Computed values

## TiTaCo2 (P4/mmm), neutral Ti-on-Ta antisite, 32-atom cell
DFT (r2SCAN) results
mean outward relaxation of the nearest neighbours around the defect: -0.002 Å
max. displacement of host atoms: 0.018 Å

## Zr4AlC2Sb (P-6m2), neutral Al-on-Zr antisite (site 2 of 2), 32-atom cell
DFT (r2SCAN) results
mean outward relaxation of the nearest neighbours around the defect: -0.015 Å
max. displacement of host atoms: 0.235 Å

## YAu2Al4Si (P4/nmm), neutral Au-on-Si antisite, 32-atom cell
DFT (r2SCAN) results
mean outward relaxation of the nearest neighbours around the defect: 0.046 Å
max. displacement of host atoms: 0.077 Å

## InAl4P5 (I-4m2), neutral P vacancy (site 2 of 3), 50-atom cell
DFT (r2SCAN) results
mean outward relaxation of the nearest neighbours around the defect: -0.190 Å
max. displacement of host atoms: 0.268 Å

## HfTiFeIr (F4̄3m), neutral Hf-on-Ir antisite (Hf(Ir)), 32-atom cell
DFT-PBEsol results
mean outward relaxation of the nearest neighbours around the defect: 0.052 Å
max. displacement of host atoms: 0.055 Å

## Mg₂Ir₅B₂As (P4/mbm), neutral Mg-on-Ir antisite (Mg(Ir)) (14-fold site), 40-atom cell
DFT (r2SCAN) results
remark: doubtful: the result may have an error that comes from the set-up or the analysis
mean outward relaxation of the nearest neighbours around the defect: 0.100 Å

## Zr₄CuP (P4/mcc), neutral P-on-Cu antisite (P(Cu)), 24-atom cell
DFT (r2SCAN) results
mean outward relaxation of the nearest neighbours around the defect: -0.014 Å
max. displacement of host atoms: 0.039 Å

## Hf₂TiNbSi₈ (Pm), neutral Hf-on-Si antisite (Hf(Si)) (site 1 of 8), 24-atom cell
DFT (r2SCAN) results
mean outward relaxation of the nearest neighbours around the defect: 0.052 Å
max. displacement of host atoms: 0.258 Å

## Au₂Cu₃InSn₆ (P3̄m1), neutral Sn-site vacancy (V(Sn)) (site 2 of 3), 36-atom cell
DFT (r2SCAN) results
mean outward relaxation of the nearest neighbours around the defect: 0.048 Å
max. displacement of host atoms: 0.186 Å

## Zr₄TiC₅ (R3̄m), neutral Ti-on-Zr antisite (Ti(Zr)) (site 1 of 2), 30-atom cell
DFT (r2SCAN) results
mean outward relaxation of the nearest neighbours around the defect: -0.058 Å
max. displacement of host atoms: 0.064 Å

## NaLiPo (P4/nmm), neutral Na-on-Li antisite (Na(Li)), 24-atom cell
DFT (r2SCAN) results
mean outward relaxation of the nearest neighbours around the defect: 0.104 Å
max. displacement of host atoms: 0.104 Å

## Fr2NiCl6 (Fm-3m), neutral Cl vacancy, 36-atom cell
DFT (r2SCAN) results
mean outward relaxation of the nearest neighbours around the defect: 0.183 Å
max. displacement of host atoms: 0.264 Å

## Sr₂AuAg₃Al₄ (P4̄m2), neutral Ag-on-Al antisite (Ag(Al)) (site 2 of 3), 30-atom cell
DFT (r2SCAN) results
mean outward relaxation of the nearest neighbours around the defect: 0.097 Å
max. displacement of host atoms: 0.172 Å

## Ag₃Al₅ (P2/m), neutral Ag-on-Al antisite (Ag(Al)) (next to 4 Ag and 8 Al), 32-atom cell
DFT (r2SCAN) results
mean outward relaxation of the nearest neighbours around the defect: 0.014 Å
max. displacement of host atoms: 0.064 Å

## LaRu₂Zn₂C (P4/mmm), neutral C-site vacancy (V(C)), 24-atom cell
DFT (r2SCAN) results
mean outward relaxation of the nearest neighbours around the defect: 0.127 Å
max. displacement of host atoms: 0.127 Å

## Sn₂GeSi₅ (Cmm2), neutral Sn-on-Ge antisite (Sn(Ge)), 32-atom cell
DFT (r2SCAN) results
mean outward relaxation of the nearest neighbours around the defect: 0.131 Å
max. displacement of host atoms: 0.136 Å